Simulation summary

Crystal  Space group  Functional  Remark  Average electron effective mass [m_0]
ordered SrSe0.5S2.5  P1, triclinic  mTASK  -  0.60
PbZnSe2  R3m, rhombohedral  DFT-LDA  -  0.21
Mg4ZnS5  R3m  GGA-PBEsol  -  0.23
AlYO3  R-3, rhombohedral  WC  doubtful  0.63
RbLi2SeCl  I4mm, tetragonal  SCAN+rVV10  doubtful: the cell isn't fully relaxed  0.41
CaBa2Br6  R-3m, rhombohedral  r2SCAN+rVV10  -  0.89
ordered GaTe0.5Se0.5  R3m, rhombohedral  rev-vdW-DF2  doubtful: the gap is so narrow that the bands may be inverted  0.09
Sr2Au2MgO2Se2  I4/mmm, tetragonal  AK13  -  0.31
RhAlCl6  C2, monoclinic  rVV10  doubtful  3.72
ScAl4Sb3P2  P1  GGA-PBEsol  doubtful  0.55
Sr2CdAsSb  Cmc21, orthorhombic  optB88-vdW  -  0.08
LiAgCdSiSe3Te  P1, triclinic  optB88-vdW  -  0.15
Sr2Ca4TeSeS4  C2, monoclinic  r²SCAN  doubtful  0.42
SrSnP2O8  P-3  GGA-PBEsol  doubtful  0.60
As4Se3SBr4  Cm, monoclinic  TASK  -  0.56
In3Al3Sb2As4  P3m1, trigonal  rMS-RPBEl  doubtful: the gap is so narrow that the bands may be inverted  0.04